Computed values

HISS run on O vacancy with 2 added Cl atoms near the amorphous SiO2/amorphous InGaZnO4 interface, 0.8 Å from interface 1 on the amorphous InGaZnO4 side (remark: one site in one model; not checked against measurements) finished: energy released on binding 2 free Cl atoms at constant charge +1 = 4.30 eV
rev-vdW-DF2 on r²SCAN+rVV10 geometries run on hydrogenated amorphous silicon, with 10% H (modelled as H12Si108), one triplet O2 molecule, at one cell's lowest site, centred 2.67 Å from the nearest atom of the undisturbed glass, closest contact O to H 2.56 Å (remark: not checked against measurements; a learned potential made the glass; the search can miss sites where the gas takes an electron or reacts; for the intact gas, which may also react with the glass) finished: dissolution energy (referenced to the free gas, negative if favorable) = -0.39 eV
scalar-relativistic LDA run on isolated neutral H–Mg atom pair, ΔE = E_pair − ΣE_atom, lowest electronic state identified (remark: not checked against measurements) finished: pair potential V(r) at r = 1.2 Å = 0.805 eV, pair potential V(r) at r = 1.3 Å = -0.218 eV, pair potential V(r) at r = 1.4 Å = -0.874 eV
rev-vdW-DF2 run on fluorinated bixbyite In2O3(111), with 10.1 F per nm², band of the In-F stretch of F bonded to In (one mode per cell), 1.8 nm² cell (remark: not checked against measurements; one of several forms of this termination) finished: infrared band strength per cell for out-of-plane polarisation = 23 km/mol
ωB97M-V without VV10//ωB97X-D3(BJ) run on gaseous CF3CH2CHF2, name: 1,1,1,3,3-pentafluoropropane finished: dipole moment μ = 1.49 D, electronic contribution to the mean static polarizability = 6.42 Å3
ωB97M-V/SMD//B3LYP-D4 with 12 explicit outer waters run on [PtCl(OH)4(H2O)]- in aqueous media, S = 0 state in an octahedral environment finished: net intrinsic atomic orbital charge of the outer-sphere water molecules = -0.44 e
RPBE//rev-vdW-DF2 run on MoH2Cp adsorbed on Si-terminated Mo3Si(110) (remark: the same calculation in rev-vdW-DF2 missed its lab check) finished: formation energy w.r.t. Mo(s) + CH4(g) + H2(g) = 5.49 eV
binary-encounter-Bethe (BEB) theory on Hartree-Fock orbitals with an ωB97M-V threshold run on gaseous CoI2, name: cobalt diiodide (remark: not checked against measurements; Hartree-Fock's electronic state may differ from DFT's) finished: ionization rate constant Kiz for Maxwellian electrons at Te = 2 eV = 6.3e-16 m³/s, ionization rate constant Kiz for Maxwellian electrons at Te = 3 eV = 4.8e-15 m³/s, ionization rate constant Kiz for Maxwellian electrons at Te = 5 eV = 2.7e-14 m³/s, ionization rate constant Kiz for Maxwellian electrons at Te = 10 eV = 1.2e-13 m³/s
HISS run on baddeleyite-type hafnium oxide, interstitial Ir atom, total magnetic moment 1 μB for q = 0 and 0 μB for q = -1, metastable configuration at q = 0 (remark: one charge is never the lowest (negative U); such barriers missed their lab check, and real ones can be far lower) finished: Eb,n (classical, CC diagram, q = 0 before capture) = 0.30 eV, Marcus barrier for electron capture in charge state 0 = 0.33 eV
LAK run on ScCuGe (P-62m, #189), DFT-r2SCAN optimised crystal structure finished: areal ballistic conductance for transport normal to the (0001) plane = 0.190 ×10¹⁵ S/m², areal ballistic conductance for transport normal to the (10-10) plane = 0.107 ×10¹⁵ S/m², areal ballistic conductance for transport normal to the (11-20) plane = 0.104 ×10¹⁵ S/m², areal ballistic conductance for transport normal to the (10-11) plane = 0.169 ×10¹⁵ S/m²
HSE06 (relaxed in HSE06) run on fluorine incorporated in place of oxygen in an amorphous In-Zn-O network (In-to-Zn ratio of 1 to 2), site: O, original neighbors: Zn 1.92 Å, Zn 1.99 Å, Zn 2.06 Å, In 2.28 Å, Fermi level: CBM, reference states: ½F2 and ½O2 (remark: a learned potential made the glass; not checked against measurements; one site in one model; includes a lasting rearrangement of the glass) finished: formation energy of the defect in the +1 charge state = -1.37 eV
r²SCAN+rVV10//rev-vdW-DF2 run on elementary step CNH2* → NH2* + C* on Al3Sc(111) with mixed Al/Sc termination (remark: not checked against measurements; an adsorbed atom has sunk below the surface) finished: reaction energy E_rxn, non-interacting separate adsorbates = -1.38 eV